Computed values

hydroxylated monoclinic ZrO2(-111) with 4.5 bridging OH/nm², reaction O-H* + O-Zr(C5H5)(NMe2)2* → (O)2Zr(C5H5)(NMe2)* + HNMe2 (later ligand exchange; following O-H* + ZrCp(NMe2)3 → O-Zr(C5H5)(NMe2)2* + HNMe2; the grafted Zr is bonded to two O of the surface), A = 1.33 nm² per surface cell by r2SCAN+rVV10 (remark: may be largely strain) -> length of the new Zr-O bond in the product 2.00 Å